Crystal & Symmetry & Method & Result \\
\hline
sulvanite-type Cu3TaTe4 & - & Boltzmann equation in r2SCAN & Wigner coherence term as a fraction of the total lattice thermal conductivity at 300 K (r2SCAN, Boltzmann transport) 0.99 %; max-to-min anisotropy ratio of the phonon thermal conductivity at 300 K from r²SCAN BTE calculations 1.00; r2SCAN BTE phonon thermal conductivity κ_ph in the direction of poorest heat conduction at 300 K 4.37 W m-1 K-1; average frequency-normalised phonon linewidth at 300 K (Boltzmann transport, r2SCAN) 1.27 %; Tr(κ_L)/3 (r2SCAN, T = 300 K) 4.4 W m-1 K-1 \\
CdMgSTe & P3m1, No. 156 & Boltzmann equation in r2SCAN+rVV10 & Wigner coherence term as a fraction of the total lattice thermal conductivity at 300 K (r2SCAN, Boltzmann transport) 1.04 %; max-to-min anisotropy ratio of the phonon thermal conductivity at 300 K from r²SCAN BTE calculations 1.60; r2SCAN BTE phonon thermal conductivity κ_ph in the direction of poorest heat conduction at 300 K 4.95 W m-1 K-1; average frequency-normalised phonon linewidth at 300 K (Boltzmann transport, r2SCAN) 1.42 %; Tr(κ_L)/3 at 300 K from DFT (r2SCAN) and the Boltzmann transport equation 6.94 W m-1 K-1 \\
La2AlTe & Cmcm & Boltzmann equation in r2SCAN & Wigner coherence term as a fraction of the total lattice thermal conductivity at 300 K (r2SCAN, Boltzmann transport) 1.40 %; r2SCAN average phonon linewidth-to-frequency ratio at 300 K 1.0 % \\
BaCuLaTe3 & Pnma, No. 62 & Boltzmann equation in r2SCAN+rVV10 & Wigner coherence term as a fraction of the total lattice thermal conductivity at 300 K (r2SCAN, Boltzmann transport) 15.21 %; max-to-min anisotropy ratio of the phonon thermal conductivity at 300 K from r²SCAN BTE calculations 2.32; r2SCAN BTE phonon thermal conductivity κ_ph in the direction of poorest heat conduction at 300 K 0.76 W m-1 K-1; average frequency-normalised phonon linewidth at 300 K (Boltzmann transport, r2SCAN) 3.08 %; Tr(κ_L)/3 at 300 K from DFT (r2SCAN) and the Boltzmann transport equation 1.16 W m-1 K-1 \\
CuAu-type AgInS2 & - & Boltzmann equation in r2SCAN & Wigner coherence term as a fraction of the total lattice thermal conductivity at 300 K (r2SCAN, Boltzmann transport) 5.47 %; max-to-min anisotropy ratio of the phonon thermal conductivity at 300 K from r²SCAN BTE calculations 1.96; r2SCAN BTE phonon thermal conductivity κ_ph in the direction of poorest heat conduction at 300 K 0.89 W m-1 K-1; average frequency-normalised phonon linewidth at 300 K (Boltzmann transport, r2SCAN) 3.86 %; Tr(κ_L)/3 at 300 K from DFT (r2SCAN) and the Boltzmann transport equation 1.46 W m-1 K-1 \\
AlNaTe2 & I4/mcm, No. 140 & Boltzmann equation in r2SCAN+rVV10 & Wigner coherence term as a fraction of the total lattice thermal conductivity at 300 K (r2SCAN, Boltzmann transport) 13.97 %; max-to-min anisotropy ratio of the phonon thermal conductivity at 300 K from r²SCAN BTE calculations 3.77; r2SCAN BTE phonon thermal conductivity κ_ph in the direction of poorest heat conduction at 300 K 0.53 W m-1 K-1; average frequency-normalised phonon linewidth at 300 K (Boltzmann transport, r2SCAN) 6.84 %; Tr(κ_L)/3 at 300 K from DFT (r2SCAN) and the Boltzmann transport equation 1.01 W m-1 K-1 \\
In5La3O12 & Ia-3d, No. 230 & Boltzmann equation in r2SCAN & Wigner coherence term as a fraction of the total lattice thermal conductivity at 300 K (r2SCAN, Boltzmann transport) 18.29 %; max-to-min anisotropy ratio of the phonon thermal conductivity at 300 K from r²SCAN BTE calculations 1.00; r2SCAN BTE phonon thermal conductivity κ_ph in the direction of poorest heat conduction at 300 K 4.19 W m-1 K-1; average frequency-normalised phonon linewidth at 300 K (Boltzmann transport, r2SCAN) 2.49 %; Tr(κ_L)/3 at 300 K from DFT (r2SCAN) and the Boltzmann transport equation 4.19 W m-1 K-1; average lattice thermal conductivity at 300 K for a grain size of 20 nm (r2SCAN) 1.72 W m-1 K-1 \\
chalcopyrite AlCuSe2 & - & Boltzmann equation in r2SCAN & Wigner coherence term as a fraction of the total lattice thermal conductivity at 300 K (r2SCAN, Boltzmann transport) 1.96 %; max-to-min anisotropy ratio of the phonon thermal conductivity at 300 K from r²SCAN BTE calculations 1.09; r2SCAN phonon thermal conductivity κ_ph in the direction of poorest heat conduction at 300 K 5.56 W m-1 K-1; average frequency-normalised phonon linewidth at 300 K (Boltzmann transport, r2SCAN) 1.75 %; Tr(κ_L)/3 at 300 K from DFT (r2SCAN) and the Boltzmann transport equation 5.72 W m-1 K-1 \\